DFT results

formula & case & theory & remark & result \\
\hline
Al(CH$_{3}$CH(CH$_{2}$)CH$_{3}$)2Cl* → Al(CH$_{3}$CH(CH$_{2}$)CH$_{3}$)Cl* + CH$_{3}$CH(CH$_{2}$)CH$_{3}$* on the Al/Ru-terminated RuAl(110) surface & - & RPBE//rev-vdW-DF2 & - & activation energy (E$_{a}$) relative to the adsorbed reactant state 0.18 eV; transition-state energy relative to the gas-phase reactant -0.35 eV \\
reaction Al(CH3)* → Al* + CH3* on Al/Rh-terminated RhAl(110) precovered with 4.0 Cl per nm² & A = 1.01 nm² & r2SCAN+rVV10//rev-vdW-DF2 & the same calculation in rev-vdW-DF2 missed its lab check on clean surfaces' barriers; the barrier may be too high, as the path starts above the reactants' lowest state & activation energy (E$_{a}$) relative to the adsorbed reactant state 1.98 eV; transition-state energy relative to that on the clean surface, both referenced to the gas phase 0.64 eV \\
Al(dmap)Cl2* → AlCl2* + dmap* on NiAl(100) terminated by Al & dmap: 1-dimethylamino-2-propoxide & r2SCAN+rVV10//rev-vdW-DF2 & the same calculation in rev-vdW-DF2 missed its lab check; only an estimate, as no saddle converged; further bonds break past the saddle & activation energy (E$_{a}$) relative to the adsorbed reactant state 1.71 eV; transition-state energy relative to the gas-phase reactant -1.14 eV \\
HCOOH* dissociation to HCOO* + H* on F/Ir(211) with 12.8 F atoms/nm² & A = 1.09 nm² & optB88-vdW//rev-vdW-DF2 & the same calculation in rev-vdW-DF2 missed its lab check on clean surfaces' barriers; the barrier may be too high, as the path starts above the reactants' lowest state; the layer rearranges into a higher form than its reference, and a lower one may exist & activation energy (E$_{a}$) relative to the adsorbed reactant state 2.02 eV; reverse activation barrier from the separately adsorbed products 1.20 eV; transition-state energy relative to the gas-phase reactant 0.83 eV; transition-state energy relative to that on the clean surface, both referenced to the gas phase 1.72 eV \\
the reaction dmap* → CH3N(CH3)CH2C(CH3)O* + H* on Al/Cu-terminated η2-CuAl(001) (axes b < c < a) & dmap: 1-dimethylamino-2-propoxide & rev-vdW-DF2 & this method missed its lab check & activation energy (E$_{a}$) relative to the adsorbed reactant state 1.62 eV \\
the reaction HCOOH* → CHOH* + O* on Mo(110) precovered with 2.3 (Cp) per nm² & 1.75 nm² cell & optB88-vdW//rev-vdW-DF2 & the same calculation in rev-vdW-DF2 missed its lab check on clean surfaces' barriers; the barrier may be too high, as the path starts above the reactants' lowest state & activation energy (E$_{a}$) relative to the adsorbed reactant state 0.48 eV \\
reaction Ru(tmm)(CO)3* → Ru(CO)3* + tmm* on Ru(10-15) precovered with 2.4 tmm per nm² & 1.69 nm² cell, tmm: trimethylenemethane & r2SCAN+rVV10//rev-vdW-DF2 & the same calculation in rev-vdW-DF2 missed its lab check on clean surfaces' barriers; a ligand is bound by another atom than usual; the barrier may be far too high, as the path may not begin at the reactant's lowest pose & activation energy (E$_{a}$) relative to the adsorbed reactant state 0.65 eV \\
the reaction SiIN(C(CH3)(NCH(CH3)2))(CH(CH3)2)* → SiN(C(CH3)(NCH(CH3)2))(CH(CH3)2)* + I* on Co/Si-terminated CoSi2(110) & - & r2SCAN+rVV10//rev-vdW-DF2 & the same calculation in rev-vdW-DF2 missed its lab check; the barrier may be too low, as DFT didn't follow the whole path & activation energy (E$_{a}$) relative to the adsorbed reactant state 0.29 eV \\
reaction Hf(N(CH3)2)3(NH3)(Cp)* → Hf(N(CH3)2)3(NH2)(Cp)* + H* on Hf/N-terminated HfN(100) & - & rev-vdW-DF2 & this method missed its lab check; a much lower path may exist & activation energy (E$_{a}$) relative to the adsorbed reactant state 1.58 eV \\
the reaction RhCl3* → RhCl2* + Cl* on Rh(111) precovered with 7.9 NH per nm² & 1.01 nm² cell & RPBE//rev-vdW-DF2 & the layer rearranges into a higher form than its reference, and a lower one may exist & activation energy (E$_{a}$) relative to the adsorbed reactant state 0.42 eV; transition-state energy relative to the gas-phase reactant -1.56 eV \\
the reaction CH3* → CH2* + H* on Si-terminated tetragonal MoSi2(112) precovered with 6.5 CH3 per nm² & 1.24 nm² cell & optB88-vdW//rev-vdW-DF2 & the same calculation in rev-vdW-DF2 missed its lab check on clean surfaces' barriers; the surface itself rearranges; the layer rearranges into a higher form than its reference, and a lower one may exist; the layer has a lower arrangement that the search missed; may include a further rebuilding of the surface & activation energy (E$_{a}$) relative to the adsorbed reactant state 0.56 eV \\
cyclo[C(CHC)CHCHCHCH]* -> cyclo[C(CHC)CCHCHCH]* + H* on Al-terminated Ni$_{2}$Al$_{3}$(10$\bar{1}$1) & - & optB88-vdW//rev-vdW-DF2 & the same calculation in rev-vdW-DF2 missed its lab check & activation energy (E$_{a}$) relative to the adsorbed reactant state 1.38 eV \\
reaction AlH2(N(CH3)3)* → AlH2* + N(CH3)3* on Al-terminated D023-ZrAl3(110) & - & optB88-vdW//rev-vdW-DF2 & the same calculation in rev-vdW-DF2 missed its lab check & activation energy (E$_{a}$) relative to the adsorbed reactant state 0.60 eV \\
the reaction Al(N(CH3)2)2(EtCp)* → Al(N(CH3)2)2* + (EtCp)* on Al/Ir-terminated IrAl(110) & - & RPBE//rev-vdW-DF2 & an adsorbate's ring lies on the surface, and has nearly left its metal & activation energy (E$_{a}$) relative to the adsorbed reactant state 0.60 eV \\
the reaction WCl6* → WCl5* + Cl* on Si-terminated tetragonal WSi2(112) precovered with 6.4 Cl per nm² & 1.24 nm² cell & optB88-vdW//rev-vdW-DF2 & the same calculation in rev-vdW-DF2 missed its lab check on clean surfaces' barriers; the surface itself rearranges; it may split as it lands; a ligand has nearly left the adsorbed molecule; the layer has a lower arrangement that the search missed; the barrier may be too high, as the path starts above the reactants' lowest state; the layer rearranges into a higher form than its reference, and a lower one may exist; may include a further rebuilding of the surface & activation energy (E$_{a}$) relative to the adsorbed reactant state 0.38 eV \\
the reaction Ni(CH2CHCH2)2* → Ni(CH2CHCH2)(CH2CCH2)* + H* on Ni-terminated δ-Ni2Si(100) (axes b < a < c) precovered with 2.9 CH2CHCH2 per nm² & 1.05 nm² cell & optB88-vdW//rev-vdW-DF2 & the same calculation in rev-vdW-DF2 missed its lab check on clean surfaces' barriers; the layer rearranges into a higher form than its reference, and a lower one may exist & activation energy (E$_{a}$) relative to the adsorbed reactant state 1.39 eV; transition-state energy relative to the gas-phase reactant 0.47 eV \\
SiH$_{3}$SiH$_{2}$SiH$_{2}$_ad → SiH$_{2}$SiH$_{2}$_ad + SiH$_{3}$_ad on NiSi(010) (Ni/Si-term., b < a < c) & - & r2SCAN+rVV10//rev-vdW-DF2 & the same calculation in rev-vdW-DF2 missed its lab check; an adsorbate has partly split & activation energy (E$_{a}$) relative to the adsorbed reactant state 0.52 eV \\
the reaction Ta(CH3O)2(NH2)* → Ta(CH3O)(NH2)* + CH3O* on N-terminated ε-TaN(10-11) & - & rev-vdW-DF2 & this method missed its lab check & activation energy (E$_{a}$) relative to the adsorbed reactant state 0.53 eV \\